First-principles data

According to DFT-PBEsol, Mg3P2 (P-3m1) (-1% biaxial strain in the (0001) plane) has an energy relative to the unstrained cell of 1.882 meV/atom and a mean in-plane stress, positive in tension of -1.590 GPa.